Calculated properties

Bi cluster of 3 atoms on the Si(111) surface, each top Si site bearing a single CH3, lowest-energy structure found, unreacted with the surface | GGA-PBEsol (remark: the same calculation in r2SCAN+rVV10 missed its lab check) | E_b = [n E_adatom/slab − E_cluster/slab − (n − 1) E_slab]/n 1.83 eV | energy to remove one atom from the cluster as an isolated adatom 2.46 eV | E_bind per atom, free-atom reference (positive = stable) 1.89 eV
a 2-atom Pt cluster on bare Ge(100), with buckled dimers (p(2×2)), lowest form found, including any reaction with the surface | GGA-PBEsol (remark: the same calculation in r2SCAN+rVV10 missed its lab check; may include a change of the surface itself; an atom lies within the surface; it reacts with the surface, and a lower structure may well be missing) | E_b = [n E_adatom/slab − E_cluster/slab − (n − 1) E_slab]/n 0.16 eV | formation energy per metal atom (reference: bulk metal) -0.01 eV
5-atom cobalt cluster adsorbed on the α-cristobalite SiO2(101) surface bearing 2.4 trimethylsiloxy and 2.4 OH groups per nm², lowest-energy structure found, unreacted with the surface | GGA-PBEsol (remark: the same calculation in r2SCAN+rVV10 missed its lab check; may include a change of the surface itself; an atom lies within the surface; rests on an intact structure that is metastable against reacting with the surface) | E_b = [n E_adatom/slab − E_cluster/slab − (n − 1) E_slab]/n 2.51 eV | energy to remove one atom from the cluster as an isolated adatom 2.72 eV | formation energy per metal atom (reference: bulk metal) 2.62 eV | E_bind per atom, free-atom reference (positive = stable) 3.20 eV | energy to split into supported clusters of 3 and 2 atoms 3.15 eV
Re cluster with 2 atoms on a free-standing MoS2 single layer containing V_S at one in 16 top S sites, lowest-energy structure found, unreacted with the surface | rev-vdW-DF2 (remark: the same calculation in r2SCAN+rVV10 missed its lab check; each separated part has a vacancy of its own; rests on an intact structure that is metastable against reacting with the surface; the flat form isn't level) | E_b = [n E_adatom/slab − E_cluster/slab − (n − 1) E_slab]/n 0.22 eV | energy to remove one atom from the cluster as an isolated adatom 0.43 eV
Zn_3 on graphene, lowest-energy structure found, unreacted with the surface | r2SCAN+rVV10 (remark: this method missed its lab check) | E_b = [n E_adatom/slab − E_cluster/slab − (n − 1) E_slab]/n 0.17 eV | energy to remove one atom from the cluster as an isolated adatom 0.41 eV | formation energy per metal atom (reference: bulk metal) 1.37 eV | E_bind per atom, free-atom reference (positive = stable) 0.31 eV
Pd_3 cluster on the clean TaC(100) surface, lowest-energy structure found, unreacted with the surface | GGA-PBEsol (remark: the same calculation in r2SCAN+rVV10 missed its lab check) | E_b = [n E_adatom/slab − E_cluster/slab − (n − 1) E_slab]/n 0.40 eV | energy to remove one atom from the cluster as an isolated adatom 0.57 eV | formation energy per metal atom (reference: bulk metal) 0.33 eV | E_bind per atom, free-atom reference (positive = stable) 4.11 eV
W_2 cluster on the clean InP(110) surface, best structure found, including reacted configurations | rev-vdW-DF2 (remark: the same calculation in r2SCAN+rVV10 missed its lab check; an atom lies within the surface; the lowest form lies wholly beneath the top layer; it reacts with the surface, and a lower structure may well be missing) | E_b = [n E_adatom/slab − E_cluster/slab − (n − 1) E_slab]/n 0.46 eV | formation energy per metal atom (reference: bulk metal) 1.96 eV